{"compound": "SiOCH, modeled as methylated amorphous SiO2 with 2.8 Si-CH3 and 1.4 OH per nm²", "system": "reaction [C4H10O3Si]H* + Ru(EtCp)2 → [C4H10O3Si]Ru(EtCp)* + EtCpH (Ru(EtCp)2 = bis(ethylcyclopentadienyl)ruthenium) at a full inhibitor layer of butyltrihydroxysilane (bound by Si(nBu)(OH)3 → SiC4H11O3* + H*; 2.8 per nm²), less one molecule per cell,, 1.45 nm² supercell", "method": "r²SCAN+rVV10", "remark": "an unconfirmed saddle; one patch of a glass that a learned potential made; the slab may have a lower form", "Bader charge of the reacting O atom at the transition state [e]": -1.44, "Bader charge of the reacting H atom at the transition state [e]": 0.44, "Bader charge of the reacting Ru atom at the transition state [e]": 0.75, "Bader charge of the reacting C atom at the transition state [e]": -0.19}